GaSnO2 (space group R-3m) by r²SCAN, with faces that a learned potential relaxed and DFT didn't → E_f (5 nm NP, from slabs relaxed by MLIP, not DFT) -1.451 eV atom⁻¹
Mg₂₆CdSe₂₇(100) surface (space group Fm3̄m) by r2SCAN meta-GGA → ionization energy 5.5 eV
BiScTe3 (space group R3m) by HSE06 with spin-orbit coupling → theoretical VBM–CBM gap 0.0 eV
Zn₁₆Nb₇PN₂₄ (space group Pm) by r²SCANh → formation energy -0.6 eV atom⁻¹
Li₂MgIn (space group Fm3̄m) by r2SCAN meta-GGA → formation energy -0.3 eV atom⁻¹
Na₂ZnGeS₄ (space group I4̄) by r2SCAN meta-GGA → cell volume per atom 23 A^3/atom
Gd₃ZrO (space group Pm3̄m) by r2SCAN meta-GGA → incompressibility 64 GPa
TbRhSn (space group P-62m), (20-21) surface by r2SCAN meta-GGA → γ_surf 1.3 J m⁻²